HCOOH* → COOH* + H* on Mo(110) precovered with 7.1 F/nm², slab area 1.12 × 10⁻¹⁴ cm² per cell / harmonic transition-state theory on r²SCAN+rVV10//rev-vdW-DF2 (remark: the same calculation in rev-vdW-DF2 missed its lab check on clean surfaces' barriers; the barrier may be too high, as the path starts above the reactants' lowest state; the layer rearranges into a higher form than its reference, and a lower one may exist; any barrier to entering the layer is left out) / log10 of the reactive sticking coefficient at 300 °C, neglecting site blocking by the layer: 0.0
reaction Rh(acac)(cod)* → Rh(cyclo[CH2CH2CHCHCH2CHCHCH])(acac)* + H* on Rh(111) precovered with 2.5 CH3 per nm², 1.57 nm² cell, acac: acetylacetonate, cod: 1,5-cyclooctadiene / harmonic transition-state theory on optB88-vdW//rev-vdW-DF2 (remark: the same calculation in rev-vdW-DF2 missed its lab check on clean surfaces' barriers; the search may have missed a lower arrangement of the layer; any barrier to entering the layer is left out; may be too fast, as any rise to the separated fragments isn't counted) / log10 of the reactive sticking coefficient at 300 °C, neglecting site blocking by the layer: 0.0
reaction Ir(MeCp)(chd)* → Ir(cyclo[C(CH2)CHCHCHCH])(chd)* + H* on Ir(111) precovered with 5.0 O per nm², 1.61 nm² cell, chd: 1,3-cyclohexadiene / harmonic transition-state theory on r²SCAN+rVV10//rev-vdW-DF2 (remark: the same calculation in rev-vdW-DF2 missed its lab check on clean surfaces' barriers; any barrier to entering the layer is left out; may be too fast, as any rise to the separated fragments isn't counted) / log10 of the reactive sticking coefficient at 300 °C, neglecting site blocking by the layer: 0.0
HCHO* → CH$_2$* + O* on EtCp-precovered Ru(0001) (1.9 EtCp/nm²), slab area 1.59 × 10⁻¹⁴ cm² per cell / harmonic transition-state theory on RPBE//rev-vdW-DF2 (remark: any barrier to entering the layer is left out) / log10 of the reactive sticking coefficient at 300 °C, neglecting site blocking by the layer: -11.0
elementary step MoOBr$_4$* → MoBr$_4$* + O* on Si-terminated MoSi$_2$(10$\bar{1}$1) (hexagonal phase) / harmonic transition-state theory on optB88-vdW//rev-vdW-DF2 (remark: the same calculation in rev-vdW-DF2 missed its lab check on barriers; only an estimate, as no saddle converged; further bonds break past the saddle) / log10 of the reaction probability per gas-surface collision at 300 °C: 0.0
the reaction Cu(P(CH3)3)(acac)* → Cu(CH3C(O)CHC(CH2)O)(P(CH3)3)* + H* on Al-terminated θ-CuAl2(001), acac: acetylacetonate / harmonic transition-state theory on r²SCAN+rVV10//rev-vdW-DF2 (remark: the same calculation in rev-vdW-DF2 missed its lab check on barriers; a reactant or product has no intact minimum) / log10 of the reaction probability per gas-surface collision at 300 °C: 0.0